Computed values

The (100) surface of CdVO3 in Pnma (7.1 Å film) was studied in HSE06, where its mean nearest-neighbour distance equals 1.850 Å, its film thickness measured between the outermost atomic centers equals 5.284 Å and its min. internuclear distance equals 1.671 Å. A (010) film of PtNi2 (about 11 Å thick, with Co for the outermost Ni) was studied in GGA-PBEsol, where its mean nearest-neighbour distance equals 2.496 Å, its thickness between the outermost atoms equals 9.019 Å and its separation between a replacement atom and the closest atom in the rest of the thin film equals 2.446 Å. Within r²SCAN, Mg$_2$GaAl$_2$ (100) in P2/m (13.0 Å slab) is found to have a mean nearest-neighbour distance of 2.772 Å, a film thickness measured between the outermost atomic centers of 11.43 Å and a min. internuclear distance of 2.609 Å. Within r²SCAN+D3(BJ), a sheet of Ga2SeS in R3m (3 layers) is found to have a mean nearest-neighbour distance of 2.393 Å, a thickness between the outermost atoms of 20.53 Å and an average interlayer distance d of 7.933 Å. TiCrN (100) in P4/nmm (5.9 Å slab) was studied in GGA-PBEsol, where its mean nearest-neighbour distance equals 1.937 Å, its film thickness measured between the outermost atomic centers equals 4.367 Å and its min. internuclear distance equals 1.855 Å. Within r²SCAN, Co$_2$Pd$_3$Ni$_4$ (001) in C2/m (11.0 Å slab) is found to have a mean nearest-neighbour distance of 2.465 Å, a film thickness measured between the outermost atomic centers of 9.512 Å and a min. internuclear distance of 2.377 Å. YAu (100) in Cmcm (7.4 Å slab) was studied in r²SCAN, where its mean nearest-neighbour distance equals 2.935 Å, its film thickness measured between the outermost atomic centers equals 5.567 Å and its min. internuclear distance equals 2.886 Å. MgOsO$_4$ (010) in Cmmm (13.0 Å slab) was studied in r²SCAN, where its mean nearest-neighbour distance equals 1.896 Å, its film thickness measured between the outermost atomic centers equals 12.35 Å and its min. internuclear distance equals 1.793 Å. Within r²SCAN, Ti$_4$RuPd (101) in P4/mmm (8.7 Å slab) is found to have a mean nearest-neighbour distance of 2.607 Å, a film thickness measured between the outermost atomic centers of 7.662 Å and a min. internuclear distance of 2.415 Å. Within r²SCAN, Ba$_2$IrO$_4$ (100) in I4/mmm (4.0 Å slab) is found to have a mean nearest-neighbour distance of 2.161 Å, a film thickness measured between the outermost atomic centers of 2.974 Å and a min. internuclear distance of 1.965 Å. Within r²SCAN, PdAu$_3$ (0001) in P6$_3$/mmc (9.4 Å slab) is found to have a mean nearest-neighbour distance of 2.847 Å, a film thickness measured between the outermost atomic centers of 7.143 Å and a min. internuclear distance of 2.830 Å. Within GGA-PBEsol, the (010) surface of PuOsB4 in Cmmm (14.1 Å film) (remark: not the ground state) is found to have a mean nearest-neighbour distance of 1.986 Å, a film thickness measured between the outermost atomic centers of 13.09 Å and a min. internuclear distance of 1.742 Å. Within r²SCAN, the (11-20) surface of CaZrNi2Sb2 in R3m (6.5 Å film) is found to have a mean nearest-neighbour distance of 2.572 Å, a film thickness measured between the outermost atomic centers of 4.877 Å and a min. internuclear distance of 2.460 Å. Nb$_5$Se$_4$ (110) in I4/m (7.0 Å slab) was studied in r²SCAN, where its mean nearest-neighbour distance equals 2.650 Å, its film thickness measured between the outermost atomic centers equals 4.785 Å and its min. internuclear distance equals 2.641 Å. Within r²SCAN, CaMgGa$_2$Al (100) in I$\bar{4}$m2 (8.5 Å slab) is found to have a mean nearest-neighbour distance of 2.690 Å, a film thickness measured between the outermost atomic centers of 7.013 Å and a min. internuclear distance of 2.453 Å. Within r²SCAN, SrInP (100) in P4/nmm (4.3 Å slab) is found to have a mean nearest-neighbour distance of 2.577 Å, a film thickness measured between the outermost atomic centers of 1.906 Å and a min. internuclear distance of 2.420 Å. The (110) surface of Ca5Zn4Ga in P4/mmm (10.2 Å film) was studied in r²SCAN, where its mean nearest-neighbour distance equals 3.019 Å, its film thickness measured between the outermost atomic centers equals 8.105 Å and its min. internuclear distance equals 2.984 Å. CaMgSb$_2$ (100) in Pmmn (10.9 Å slab) was studied in r²SCAN, where its mean nearest-neighbour distance equals 2.965 Å, its film thickness measured between the outermost atomic centers equals 9.160 Å and its min. internuclear distance equals 2.702 Å. Within r²SCAN, Co$_2$PtSi$_2$ (100) in P4/mbm (6.6 Å slab) is found to have a mean nearest-neighbour distance of 2.366 Å, a film thickness measured between the outermost atomic centers of 5.230 Å and a min. internuclear distance of 2.329 Å. WPt$_3$ (100) in Pmmn (4.5 Å slab) was studied in r²SCAN, where its mean nearest-neighbour distance equals 2.584 Å, its film thickness measured between the outermost atomic centers equals 2.599 Å and its min. internuclear distance equals 2.569 Å. A sheet of HfZr2TiS8 in Pm (2 layers) was studied in HSE06+D3, where its mean nearest-neighbour distance equals 2.491 Å, its thickness between the outermost atoms equals 8.995 Å and its average interlayer distance d equals 6.032 Å. Mg$_3$S$_2$Se (010) in Immm (5.3 Å slab) was studied in HSE06, where its mean nearest-neighbour distance equals 2.552 Å, its film thickness measured between the outermost atomic centers equals 3.203 Å and its min. internuclear distance equals 2.509 Å. Within GGA-PBEsol, MgCd$_2$Sn$_2$Se$_5$ (11$\bar{2}$0) in R3m (6.1 Å slab) is found to have a mean nearest-neighbour distance of 2.640 Å, a film thickness measured between the outermost atomic centers of 4.411 Å and a min. internuclear distance of 2.543 Å. A (001) surface slab of TaRh (~11 Å thick ({0001} of the parent hexagonal lattice), outermost Rh replaced by Co) was studied in GGA-PBEsol, where its mean nearest-neighbour distance equals 2.583 Å, its thickness between the outermost atoms equals 8.930 Å and its separation between a replacement atom and the closest atom in the rest of the thin film equals 2.453 Å. Nb$_2$O$_3$ (0001) in R$\bar{3}$ (9.6 Å slab) was studied in HSE06, where its mean nearest-neighbour distance equals 1.965 Å, its film thickness measured between the outermost atomic centers equals 9.270 Å and its min. internuclear distance equals 1.859 Å. Within r²SCAN, MgLaZnIn (110) in F$\bar{4}$3m (7.7 Å slab) is found to have a mean nearest-neighbour distance of 3.051 Å, a film thickness measured between the outermost atomic centers of 5.917 Å and a min. internuclear distance of 3.001 Å. An atomically thin sheet of SnAu$_2$F$_8$ in P$\bar{1}$ (1L) was studied in r²SCAN+D3(BJ), where its mean nearest-neighbour distance equals 1.937 Å, its thickness between the outermost atoms equals 3.113 Å, its cell parameter a equals 4.885 Å and its b equals 7.710 Å. Within HSE06, the (110) surface of Rb2KOCl in Cmcm (15.8 Å film) is found to have a mean nearest-neighbour distance of 2.756 Å, a film thickness measured between the outermost atomic centers of 14.39 Å and a min. internuclear distance of 2.527 Å. Within r²SCAN, Zr$_2$NiZn$_3$ (10$\bar{1}$0) in P6$_3$/mmc (8.8 Å slab) is found to have a mean nearest-neighbour distance of 2.658 Å, a film thickness measured between the outermost atomic centers of 7.404 Å and a min. internuclear distance of 2.522 Å. La$_5$PSe$_4$ (100) in I4/mmm (8.5 Å slab) was studied in r²SCAN, where its mean nearest-neighbour distance equals 2.962 Å, its film thickness measured between the outermost atomic centers equals 6.688 Å and its min. internuclear distance equals 2.828 Å. A (10-10) film of TiTaAl (about 8 Å thick, with Cd for the outermost Al) was studied in GGA-PBEsol, where its mean nearest-neighbour distance equals 2.626 Å, its thickness between the outermost atoms equals 6.984 Å and its separation between a replacement atom and the closest atom in the rest of the thin film equals 2.725 Å. Within GGA-PBEsol, La$_2$YSb$_2$ (101) in P4/mbm (7.7 Å slab) is found to have a mean nearest-neighbour distance of 3.090 Å, a film thickness measured between the outermost atomic centers of 6.834 Å and a min. internuclear distance of 2.994 Å.